Calculated properties

compound, system, method, remark, result
Co(acac)3 adsorbed on Si-terminated CoSi2(111) precovered with 16.1 Si per nm², "1.49 nm² cell, acac: acetylacetonate", rev-vdW-DF2, this method missed its lab check on clean surfaces, adsorption energy (negative if bound) -1.67 eV
Mg-doped Σ9 (221)[1-10] symmetric tilt grain boundary of fcc Ir, "solute swapped for an Ir atom 2.4 Å from the plane of the boundary, one per 0.89 nm² of boundary area", r2SCAN meta-GGA, this method missed its lab check, segregation energy from a substitutional site in bulk Ir (negative if bound) -0.02 eV
amorphous gallium-zinc oxide (2:1 Ga:Zn), "O atom (neighbours Ga at 1.83 Å (which has 4 O), Ga at 1.85 Å (4 O), Zn at 1.97 Å (4 O); 3.06 Å from the defect) at an O vacancy (charge +2; the missing O was bonded to 3 Ga; nearest metals Ga at 2.7 Å, Ga at 2.7 Å, Ga at 3.3 Å, Zn at 3.3 Å and Ga at 3.3 Å)", LAK ΔSCF on r2SCAN geometries, "not checked against measurements; a learned potential made the glass; without the cell's charged background, about 0.2 eV higher per unit of positive charge", core-level O 1s binding-energy shift (relative to its element's mean in the defect-free film) 0.46 eV
clean Au(111) single-crystal surface, "ordered monolayer of the phosphonic acid C11H23O3P (R-PO(OH)2 → RPO3H* + ½ H2, R = undec-10-enyl), surface density 3.43 molecules per nm², 1 in each cell", rev-vdW-DF2, this kind of calculation missed its lab check; without the herringbone reconstruction, "monolayer thickness (from the uncoated surface's top atom to the molecules', not counting H) 11.7 Å"
amorphous SiO2 with a free OH density of 1.4 nm⁻², "etch step (*O)2SiF2 + Cl2(g) → (*O)SiClF2 + *OCl (Cl2 breaking the Si-O back bond; once the site has reacted with 1 HF), central Si with r(Si–F) = 1.58, 1.58 Å and r(Si–O) = 1.59, 1.61 Å before reaction, scissile bond 1.61 Å, A_cell = 1.45 nm²", rev-vdW-DF2//r2SCAN+rVV10, "not checked against measurements; one patch of a glass that a learned potential made; one site of one small amorphous model; other bonds change too; the surface is metastable, as it has a lower form", reaction energy (from the separated reactants to the product) 0.46 eV
"SiH2I2(ads) → SiHI2(ads) + H(ads) on C54 TiSi2(111) (Si termination, CH3 precoverage 10.3 nm⁻²)", slab area 1.36 × 10⁻¹⁴ cm² per cell, rev-vdW-DF2, "this method missed its lab check on clean surfaces' barriers; the surface itself rearranges; the layer rearranges into a lower form than its reference; the layer has a lower arrangement that the search missed; counts from the reactant's rearranged layer; may include a further rebuilding of the surface; the barrier may be too low, as DFT didn't follow the whole path", activation barrier from the adsorbed reactant 1.43 eV
the reaction AlH(CH3)2* → Al(CH3)2* + H* on Al/Sc-terminated Al3Sc(111) precovered with 10.3 Sc per nm², 1.16 nm² cell, optB88-vdW//rev-vdW-DF2, the same calculation in rev-vdW-DF2 missed its lab check on clean surfaces' barriers; the clean surface was searched harder than the layer; the clean surface's value is doubtful, "energy of the transition state less that on the clean surface, both relative to the gas -0.95 eV"
4-layer GaSe slab in the AbbA/CaaC/AccA/CaaC stacking order, "stacking notation starts at the bottom, capitals mark anions", DFT-LDA, not checked against measurements, valence band maximum relative to the vacuum above -5.343 eV; conduction band minimum relative to the vacuum above -4.129 eV
cubic SrTiO3 (Pm-3m) doped with Si on 3.7% of the Ti sites (6.2×10²⁰ cm⁻³), "without spin-orbit coupling, periodic arrangement of neutral dopant atoms, undoped bulk r2SCAN cell dimensions", LAK on r2SCAN geometries, not checked against measurements, shift of the valence band edge on doping (aligned at the host's cores) 0.042 eV; spectral weight kept by the valence band edge 98 %; share of the valence band edge on Si 0.0 %; shift of the conduction band edge on doping (aligned at the host's cores) 0.015 eV; spectral weight kept by the conduction band edge 94 %; share of the conduction band edge on Si 0.0 %
amorphous indium-gallium oxide (1:1 In:Ga), "Ga atom (bonded to 4 O; 3.99 Å from the defect) at an O vacancy holding one H (charge +1; as H on metal; the missing O was bonded to 3 In and 1 Ga; nearest metals Ga at 1.9 Å, In at 2.3 Å, In at 2.6 Å, In at 2.7 Å and Ga at 3.6 Å)", HSE06 on r2SCAN geometries, "such values missed their lab check; a learned potential made the glass; the sign means little, as η is near 1", quadrupole coupling C_Q of ⁷¹Ga 15.4 MHz
cubic AlAs, "complex formed by a C-for-As substitution and a vacant As site, charge 0, Cs symmetry, local vibrational mode: the 3rd highest of 11 found about its light atoms, mainly a stretch of Al-C", HSE06 at r2SCAN's lattice, "the defect has a further local mode, which wasn't calculated", "harmonic wavenumber (64-site cell, one k-point) 579 cm-1"
amorphous phase of In-Ga-Zn-O with 1:1:2 cation stoichiometry, "Ga atom (bonded to 4 O; 3.41 Å from the defect) at an O vacancy holding one H (charge +1; as H on metal; the missing O was bonded to 1 In and 2 Zn; nearest metals Zn at 1.9 Å, Zn at 1.9 Å, In at 2.8 Å, Ga at 3.2 Å and Ga at 3.4 Å)", r2SCAN meta-GGA, such values missed their lab check; a learned potential made the glass, quadrupole coupling C_Q of ⁷¹Ga -8.9 MHz; field-gradient asymmetry η 0.44